Simulation summary

* monoclinic hafnium dioxide, H interstitial next to Nb on the Hf site (H_{i}–Nb_{Hf}), charge +1, spin 1/2, about C1 symmetry, nucleus: Nb with 7 O at 2.05 to 2.20 Å and 1 H at 2.33 Å, part of the defect and with the most spin: hybrid DFT (HSE06) Voronoi spin population of the atom 0.766 electrons, spin-up minus spin-down s occupation in the atom's PAW sphere 0.005 electrons, l = 1 component of the spin population in the atom's PAW sphere 0.008 electrons, N_d↑ − N_d↓ in the atom's PAW sphere 0.752 electrons
* 3C-carborundum (F-43m), Si monovacancy next to N on the C site (V_{Si}–N_{C}), 3C polytype, charge -1, spin 1, about C3v symmetry, nucleus: Si with 4 C at 1.82 to 1.91 Å, 1.82 Å from the atom with the most spin, mean of 3 alike: DD-PBE0 on HSE06 geometries Voronoi spin population of the atom 0.004 electrons
* ordered Hf0.5Zr0.5O2 (Pc), Sc on the Hf site next to F on the O site (Sc_{Hf}–F_{O}), polar orthorhombic phase, Hf and Zr in alternate (001) planes, charge -1, spin 1/2, on the O site with 2 Hf and 1 Zr at a mean 2.11 Å, about C1 symmetry, nucleus: Zr with 6 O at 2.08 to 2.27 Å and 1 F at 2.34 Å, with the most spin: DD-PBE0 on HSE06 geometries Voronoi spin population of the atom 0.459 electrons
* elemental silicon (Si), Cr interstitial next to substitutional In (Cr_{i}–In_{Si}), charge 0, spin 5/2, about C3v symmetry, nucleus: Si with 4 Si at 2.32 to 2.42 Å and 1 Cr at 2.50 Å, 2.5 Å from the atom with the most spin, mean of 3 alike: hybrid DFT (HSE06) Voronoi spin population of the atom 0.087 electrons, spin-up minus spin-down s occupation in the atom's PAW sphere -0.005 electrons, l = 1 component of the spin population in the atom's PAW sphere 0.014 electrons, N_d↑ − N_d↓ in the atom's PAW sphere 0.010 electrons
* diamond-cubic Ge (Fd-3m), P on Ge's site next to a vacancy of Ge, at the measured lattice, charge 0, spin 1/2, about Cs symmetry, nucleus: P with 3 Ge at 2.38 Å, part of the defect, 3.75 Å from the atom with the most spin: r²SCAN on HSE06 geometries (remark: probably depends on the cell's size; sensitive to the k-mesh) Voronoi spin population of the atom 0.005 electrons
* alpha-Al2O3 (R-3c), La on Al's site next to La on Al's site, charge -1, spin 1/2, about C1 symmetry, nucleus: La with 10 O at 2.18 to 3.04 Å, part of the defect and with the most spin: DD-PBE0 on HSE06 geometries Voronoi spin population of the atom 0.301 electrons
* A-lanthanum(III) oxide, Y on the La site (Y_{La}), charge +1, spin 1/2, about C1 symmetry, nucleus: La with 7 O at 2.30 to 2.85 Å, 2.85 Å from the atom with the most spin: r²SCAN on HSE06 geometries Voronoi spin population of the atom 0.000 electrons
* gallium(III) phosphide (GaP), Te on the P site next to O on the P site (Te_{P}–O_{P}), charge +1, spin 1/2, about C1 symmetry, nucleus: P with 4 Ga at 2.32 to 2.37 Å, 2.37 Å from the atom with the most spin: PBEsol on HSE06 geometries (remark: this charge is never the stable one) Voronoi spin population of the atom 0.050 electrons